DFT results

When the recoil ejection of H from the surface of Si(111) with an on-top H monolayer (one per top Si) plus an additional 5.2 HF per nm² (H atom 1.44 Å below the topmost atom, with 1 H-Si bond to the surface, 4.168 eV recoil along the outward surface normal, 1.15 nm² cell, 0 K, single trajectory) is calculated with r2SCAN molecular dynamics, the rise of the H (at 68.38 fs) is 3.52 Å.
When the recoil ejection of H from the surface of Si0.5Ge0.5(100)-(2×1), with one H on each dimer atom (kick along the outward normal to the H atom, which has 1 H-Si bond to the surface and lies 0.08 Å below the highest atom, 1.22 nm² cell at 0 K, one trajectory after a recoil of 3.707 eV) is calculated with r2SCAN molecular dynamics, the rise of the H (at 2.13 fs) is 0.53 Å, the rise of the H (at 4.91 fs) is 1.05 Å, the rise of the H (at 9.06 fs) is 1.56 Å and the rise of the H (at 14.97 fs) is 2.06 Å.